Formula; Space group; Functional; Result
trigonal Zr7Mg2; No. 162; r²SCAN; product of resistivity and electron mean free path along the least favourable axis 38.1 ×10⁻¹⁶ Ω m²
Rh2CrSb; I4/mmm; r²SCAN; product of resistivity and electron mean free path along the least favourable axis 26.8 ×10⁻¹⁶ Ω m²
monoclinic ZnCoTi3; No. 11; r²SCAN; product of resistivity and electron mean free path along the least favourable axis 52.8 ×10⁻¹⁶ Ω m²
trigonal Pb2AgCs3Br9; No. 164; r²SCAN+rVV10; product of resistivity and electron mean free path along the least favourable axis 61.3 ×10⁻¹⁶ Ω m²
triclinic Rh2Zr13; No. 2; r²SCAN; product of resistivity and electron mean free path along the least favourable axis 24.6 ×10⁻¹⁶ Ω m²
Sr4FeIrO8; Cmmm; r²SCAN+U; "product of resistivity and electron mean free path along the least favourable axis 81.1 ×10⁻¹⁶ Ω m²; current spin polarization -100 %"
Y2Fe3Ir2B4; Fmmm; r²SCAN; product of resistivity and electron mean free path along the least favourable axis 96.1 ×10⁻¹⁶ Ω m²
tetragonal Pd3MgY2Ge4; No. 115; r²SCAN; product of resistivity and electron mean free path along the least favourable axis 26.1 ×10⁻¹⁶ Ω m²